Computed values

| formula | symmetry | functional | remark | total magnetic moment per atom [Bohr magnetons per atom] |
|---|---|---|---|---|
| Ta$_{2}$TeSe$_{2}$ | P2$_{1}$/m, no. 11 | r2SCAN+rVV10 | - | 0.00 |
| CuAl$_{2}$Se$_{4}$ | I-42m, no. 121 | r2SCAN+rVV10 | - | 0.00 |
| hexagonal HoInO$_{3}$ | - | r2SCAN+rVV10 | 4f moments left out | 0.00 |
| CaBeTe$_{2}$ | Fdd2, no. 43 | r2SCAN | - | 0.00 |